Calculated properties

## Hf4O (space group P2/m)
r2SCAN+rVV10 results
E_f: -1.20 eV/atom

## cubic Laves phase CaPd₂
r²SCAN results
modulus of rigidity: 40 GPa
Young's modulus E: 105 GPa

## ordered CdTe₀.₂Se₀.₈ (space group I-4, tetragonal), (132) slab
r2SCAN+rVV10 results
surface energy per unit area: 0.45 J m⁻²

## BiPdSe (space group P213)
r²SCAN results
modulus of rigidity: 31 GPa
Young's modulus E: 83 GPa

## Ba₂Ca₂(PO₄)₂(SeO₃) (space group P2₁/c, monoclinic), site: Ba2
an estimate of Ce³⁺'s light (r2SCAN+U ΔSCF and a learned potential's force constants) results
remark: in a strongly distorted host
estimated Stokes shift of the Ce³⁺ emission: 0.26 eV
estimated PL linewidth of each Ce(III) doublet component at T = 300 K: 200 meV

## Pb2S5 (space group P1)
HSE06 results
theoretical bandgap: 1.35 eV

## Hf₅Te₄ (space group I4/m, tetragonal), (110) slab
r²SCAN results
work function: 3.47 eV

## CuGeAsSe (space group Pca21)
r2SCANh results
E_f: -0.21 eV/atom

## ZrGeO₄ (zirconium germanate) (space group I4₁/a, tetragonal), (001) slab
G0W0@r2SCAN, with the vacuum from r2SCAN results
G0W0 electron affinity of the most stable surface: 2.82 eV
G0W0 ionization potential of the most stable surface: 9.15 eV

## CrSiTe₃ (chromium silicon telluride) (space group R-3, rhombohedral), scheme: MBD-FI, parts: layers
HSE06+MBD-FI (on r2SCAN+rVV10's structures) results
exfoliation energy E_exf from HSE06 with the MBD-FI dispersion correction: 15.82 meV/Å²

## Sc2In4O9 (space group P-3c1)
DD-r2SCANH with spin-orbit coupling results
bandgap difference (lowest direct − fundamental, DD-r2SCANH): 0.12 eV

## Rb₁₆MgHg₇F₃₂ (space group Pmmm, orthorhombic)
r2SCAN0 results
theoretical bandgap: 4.70 eV